harmonic transition-state theory on r2SCAN+rVV10//rev-vdW-DF2 predicts that the dissociation of adsorbed SiH(CH3)3 into adsorbed Si(CH3)3 and H on Mo(110) with 2.3 preadsorbed Cp ligands per nm² (surface cell area 1.75 nm²) (remark: the same calculation in rev-vdW-DF2 missed its lab check on clean surfaces' barriers; any barrier to entering the layer is left out; may be too fast, as any rise to the separated fragments isn't counted) has a common logarithm of the reaction probability per surface collision from the gas phase at 300 °C, layer blocking not included of 0.0.
harmonic transition-state theory on RPBE//rev-vdW-DF2 gives the reaction Rh(C2H4)2(acac)* → Rh(CH3C(O)CHC(CH2)O)(C2H4)2* + H* on Rh(211) precovered with 7.9 NH per nm² (1.78 nm² cell, acac: acetylacetonate) (remark: may be too fast, as any rise to the separated fragments isn't counted) a common logarithm of the reaction probability per surface collision from the gas phase at 300 °C, layer blocking not included of -22.2.
harmonic transition-state theory on rev-vdW-DF2 gives the elementary step (CH3)2NNH2* → N(CH3)2* + NH2* on the Ru(0001) surface precovered by cyclohexa-1,3-diene (1.9 per nm²) (1.59 nm² cell, chd: 1,3-cyclohexadiene) (remark: this method missed its lab check on clean surfaces' barriers; any barrier to entering the layer is left out; may be too fast, as any rise to the separated fragments isn't counted) a common logarithm of the reaction probability per surface collision from the gas phase at 300 °C, layer blocking not included of 0.0.
harmonic transition-state theory on RPBE//rev-vdW-DF2 gives the reaction CH3CH2OH* → CH3CH2O* + H* on Ir(111) precovered with 7.8 CO per nm² (1.03 nm² cell) (remark: the layer rearranges into a higher form than its reference, and a lower one may exist; any barrier to entering the layer is left out) a common logarithm of the reaction probability per surface collision from the gas phase at 300 °C, layer blocking not included of -17.6.